formula & space group & case & method & ⟨ε$_⊥$⟩ [%] \\
\hline
Al$_5$Nb & P6$_3$22, no. 182 & -1.6% uniaxial strain along [0001] & DFT-PBE & 0.613 \\
ordered Ga$_{0.5}$Al$_{0.5}$N & P3m1, no. 156 & +1.2% uniaxial strain along [1-100] & DFT-PBE & -0.276 \\